Simulation summary

BaDy2NiO5 in Immm, (010) surface, ending in 2 O over BaDy2NiO; r²SCAN+U (remark: 4f levels left out); unoccupied surface-state position below the conduction band edge: 0.23 eV; tensile surface stress τ averaged over in-plane directions: 2.0 N/m
trigonal FeWP₈ in P3̄1c, (0001) surface, Fe-terminated, with P beneath; r²SCAN; vacuum work function: 4.09 eV